Computed values

Task: estimate the DFT (r2SCAN) result for intermetallic ScRhIn (No. 63).
Answer: lightness (L*) 76, CIE 1976 a* coordinate 4, CIELAB yellow-blue coordinate b* 3 and CIE 1976 a,b chroma 5

Task: estimate the DFT (r2SCAN) result for intermetallic Ag7Zn2Ga2 (No. 44).
Answer: lightness (L*) 87, CIE 1976 a* coordinate 3, CIELAB yellow-blue coordinate b* 5 and CIE 1976 a,b chroma 6

Q: What does DFT (r2SCAN) give for calcium gallium germanide (CaGa2Ge) (No. 62)?
A: The lightness (L*) is 83, the CIE 1976 a* coordinate is -1, the CIELAB yellow-blue coordinate b* is 4 and the CIE 1976 a,b chroma is 4.

Task: estimate the DFT (r2SCAN) result for AuGa5 (C2/m).
Answer: lightness (L*) 91, CIE 1976 a* coordinate 0.00, CIELAB yellow-blue coordinate b* -1 and CIE 1976 a,b chroma 1

Task: estimate the DFT (r2SCAN) result for calcium palladium silver germanide (Ca2Pd3AgGe4) (No. 115).
Answer: lightness (L*) 86, CIE 1976 a* coordinate -3, CIELAB yellow-blue coordinate b* 16 and CIE 1976 a,b chroma 16

Q: What does DFT (r2SCAN) give for intermetallic Hf2MoAl (No. 123)?
A: The lightness (L*) is 76, the CIE 1976 a* coordinate is 1, the CIELAB yellow-blue coordinate b* is -4 and the CIE 1976 a,b chroma is 4.

Task: estimate the DFT (r2SCAN) result for Ca3AgSn12 (P4/mmm).
Answer: lightness (L*) 93, CIE 1976 a* coordinate -1, CIELAB yellow-blue coordinate b* 3 and CIE 1976 a,b chroma 3

Q: What does DFT (r2SCAN) give for intermetallic TaW6Mo (No. 123)?
A: The lightness (L*) is 79, the CIE 1976 a* coordinate is 1, the CIELAB yellow-blue coordinate b* is 2 and the CIE 1976 a,b chroma is 2.